Computed values

We ran DFT (PBE) on ordered GaAs₀.₅Sb₀.₅ (112̄0) (No. 160) (slab thickness = 8.3 Å) (remark: doubtful: it includes the strain energy of another functional's geometry) and found that its surface energy is 0.41 J/m².
When the (100) surface of Na3AsSe4 (P-421c) (7.4 Å film) is calculated with DFT (PBE), the electron affinity is 4.21 eV.
We ran DFT (r2SCAN) on the (010) surface of Y2GaAlN4 (Cm) (8.7 Å film) and found that its electron affinity is 1.85 eV.
When ZnSnPAs (No. 160) is calculated with PET-OMAD-S (machine-learned potential), the volume is 23.6 Å³ per atom.
When a neutral native nitrogen interstitial (Nᵢ) in beta-silicon nitride (supercell size: 28 atoms) is calculated with DFT (PBE), the net spin moment of the cell is 1 μB and the largest spin moment on one atom is 0.202 μB.
When a (010) slab of vanadium tungsten silicide (VWSi₄) (No. 65) (slab thickness = 3.9 Å) is calculated with DFT (r2SCAN), the mean distance to the nearest neighbour is 2.458 Å, the distance between the film's outermost nuclei is 2.414 Å and the shortest distance between two atoms is 2.414 Å.
When neutral lithium at an interstitial site (Liᵢ) in lanthanum yttrium niobium oxide (LaYNb₂O₈) (No. 5) (24-atom simulation cell, with respect to the elemental phases) is calculated with LAK (remark: doubtful: it includes the strain energy of another functional's geometry), the formation energy is 0.91 eV.
We ran DFT (r2SCAN) on lead substituting for aluminum (Pb_Al) in KAlSeTe (No. 69) (substituted fraction x = 1/8) and found that its net spin moment of the cell is 1 μB and its largest spin moment on one atom is 0.139 μB.